Calculated properties

boron monoarsenide (BAs) (F-43m), APB on (112), cell with two inequivalent boundaries, repeated every 30 Å / TASK on r²SCAN geometries (remark: not checked against measurements) / calculated band gap narrowing: 0.628 eV / valence band edge relative to the perfect crystal's: 0.135 eV / conduction band edge relative to the perfect crystal's: -0.492 eV